DFT results

HISS predicts that a complex of one oxygen vacancy and 2 hydrogen atoms near the interface of Al2O3 on In0.5Ga0.5As(110) (0.3 Å into the amorphous Al2O3 from interface 1, the upper (110) face of In0.5Ga0.5As against Al2O3) (remark: one site in one model; shallow levels aren't counted; includes a wider rearrangement of the stack) has a q (E_VBM ≤ E_F ≤ E_CBM, In0.5Ga0.5As) of 2 e.